First-principles data

At the PBEsol level, monoclinic ordered In0.5Ga0.5P0.75As0.25 (space group #6) (-0.75% equibiaxial strain in (001)) (remark: doubtful: the gap is so narrow that the bands may be inverted) shows a CBM effective mass of 0.05 m₀.

At the HSE06 level, monoclinic CdC2N2S2 (space group #15) (with the lattice vectors of CaC2N2S2) shows a CBM effective mass of 1.04 m₀.

According to LDA, orthorhombic Al2B4N3As3 (space group #38) (with the lattice vectors of Ga2B4N3As3) has a CBM effective mass of 0.43 m₀.

At the r²SCAN level, triclinic C8H8O2S2 (space group #2) shows a CBM effective mass of 3.82 m₀.

According to PBEsol, monoclinic Mg4MnCd3S4Te4 (space group #8) (remark: doubtful: the result may have an error that comes from the set-up or the analysis) has a CBM effective mass of 0.23 m₀.

At the vdW-DF2 level, monoclinic As3N5 (space group #15) shows a CBM effective mass of 0.33 m₀.

According to HSE12s, ScIn3C3 (space group P63/mmc) has a CBM effective mass of 0.14 m₀.

At the r2SCAN+rVV10+SOC level, C2H4O2SSe (space group Pc) (at 6 GPa) shows a CBM effective mass of 0.78 m₀.

At the GLLB-SC level, rhombohedral ordered SrSi0.5Ge0.5H6 (space group #166) (-1.2% equibiaxial strain in (0001)) shows a CBM effective mass of 0.35 m₀.

According to M06-SX, monoclinic SrO2 (space group #15) (shear strain of +2.25% between the [010] and [001] directions) (remark: doubtful: the differences between the cells may be largely numerical noise or rounding) has a CBM effective mass of 0.89 m₀.

According to r²SCAN, orthorhombic ordered Ga0.6Al0.4P0.8Sb0.2 (space group #44) (+4.5% equibiaxial strain in (001)) has a CBM effective mass of 0.22 m₀.

According to GLLB-SC, tetragonal CaPbTe2 (space group #123) (with the lattice vectors of CaSnTe2) has a CBM effective mass of 0.15 m₀.

According to rev-vdW-DF2, Sc3InAlN5 (space group R3m) (at 6 GPa) has a CBM effective mass of 0.47 m₀.

At the PBEsol level, rhombohedral ordered MgS0.2Se0.2Te0.6 (space group #160) (uniaxially strained by +2.4% along [1-100]) shows a CBM effective mass of 0.20 m₀.

According to WC, orthorhombic ordered Ga0.5Al0.5P0.5Sb0.5 (space group #26) (remark: doubtful: the gap is so narrow that the bands may be inverted) has a CBM effective mass of 0.12 m₀.

According to LDA, hexagonal CaCdOS (space group #186) has a CBM effective mass of 0.25 m₀.